With RPBE, we obtain for B interstitial at the Σ5 (310)[001] symmetric tilt grain boundary in CsCl-type RuAl (one solute per 0.84 nm² of boundary area) (remark: not checked against measurements) a change in Griffith work of interfacial separation per solute atom (Rice-Wang, negative if embrittling), solute at the energetically preferred site on either fracture surface of 0.08 eV.